[r2SCAN] ordered Mg0.75Zn0.25O (100) surface (Imm2, no. 44), 3.5 Å thick film: electron affinity = 2.52 eV
[SG4] SrLaRu2Si2 (P4mm, no. 99), neutral lanthanum vacancy defect, supercell of 24 atoms: density of states within about 0.4 eV of the Fermi energy = 0.566 states/eV per atom